DFT results

Al2TaNbO8 (P2)
functional: PBEsol
average distance from Al to its 6 nearest neighbors: 1.915 angstrom

ordered Al0.25In1.75O3 (P1, triclinic)
functional: PBEsol
average distance from Al to its 6 nearest neighbors: 1.977 angstrom

ordered Sc0.25Al0.5In0.25N (Pmmm, orthorhombic)
functional: LDA
average distance from Al to its 6 nearest neighbors: 2.159 angstrom